{"formula": "TiVN(100) surface", "sg": "P2_1/c", "case": "10.0 Å film", "xc": "r²SCAN", "mean NN distance [Å]": 1.987, "vertical distance between the film's topmost and bottommost nuclei [Å]": 8.651, "minimum interatomic distance [Å]": 1.937}
{"formula": "Sc10TaGe5", "sg": "Amm2", "case": "far pair", "xc": "HSE06", "remark": "doubtful: it includes the strain energy of another functional's geometry", "pair association energy (negative favors association) [eV]": 0.297}
{"formula": "hexagonal NiTe", "xc": "r²SCAN", "DOS near E_F (about ±0.4 eV) [states/eV per atom]": 0.625, "shear modulus (VRH average) [GPa]": 31.99, "modulus of elasticity (Hill average) [GPa]": 87.22, "c11 [GPa]": 164.9, "c12 [GPa]": 95.43, "c13 [GPa]": 72.20}
{"formula": "TiNiAl6(010) surface", "sg": "C2/m", "case": "5.9 Å film", "xc": "PBEsol", "γ_surf [J m-2]": 1.50}
{"formula": "IrCu", "case": "(100) film, about 11 Å thick ({111} on the underlying cubic axes), with Al for the outermost Cu", "xc": "HISS", "DOS near E_F (about ±0.2 eV) [states/eV per atom]": 0.476}
{"formula": "Sr2MgAu4Si3", "sg": "P-4m2", "xc": "BEEF-vdW", "DOS near E_F (about ±0.4 eV) [states/eV per atom]": 0.388}
{"formula": "La3Ni8Sn", "sg": "Cm", "case": "neutral vacancy on the Ni sublattice (site 4 of 4), 36-atom cell, from the pure elements", "xc": "PET-OMat-S (machine-learned potential)", "energy of formation [eV]": 1.12}
{"formula": "Ra2ScCuO4", "sg": "P4/mmm", "case": "Mn incorporated on the Sc sublattice, 1 in 4", "xc": "HSE06", "remark": "doubtful: it includes the strain energy of another functional's geometry", "energy of substitution [eV]": 4.51}
{"formula": "CsHPtF6", "sg": "C2", "case": "neutral vacancy on the F sublattice (site 3 of 3), 36-atom cell, from the pure elements", "xc": "PBEsol", "energy of formation [eV]": 2.49}
{"formula": "Ga3AlPAs3(11-20) surface", "sg": "P3m1", "case": "7.9 Å film", "xc": "PBEsol", "E_vac − E_CBM [eV]": 3.94}
{"formula": "Pt3AgCu2Al2", "sg": "Pmmm", "xc": "r²SCAN", "unit cell dimension a [Å]": 3.910, "length of lattice vector b [Å]": 4.001, "c-axis length [Å]": 7.187}
{"formula": "ordered Si0.5Ge0.375Sn0.125", "sg": "C2", "case": "Sb incorporated on the Sn sublattice, 1 in 6", "xc": "r²SCAN", "remark": "doubtful", "energy of substitution [eV]": 0.42}
{"formula": "3R-AgInO2", "case": "Re incorporated on the In sublattice, 1 in 7", "xc": "PET-OMat-S (machine-learned potential)", "energy of substitution [eV]": 1.90}
{"formula": "Ba3SiO5", "sg": "I4/mcm", "case": "Ca substituting for Ba (10-fold site), 1 in 12", "xc": "HSE06", "remark": "doubtful: the cell isn't fully relaxed", "computed widest band gap in the vicinity of the Fermi level [eV]": 5.321, "computed occupied-unoccupied gap [eV]": 5.321}
{"formula": "TiRh5Ga4", "sg": "P4/mmm", "case": "(110) surface, 6.2 Å film", "xc": "PBEsol", "γ_surf [J m-2]": 1.73}
{"formula": "MgAg3Ga3", "sg": "R-3", "xc": "LDA", "DOS near E_F (about ±0.4 eV) [states/eV per atom]": 0.238}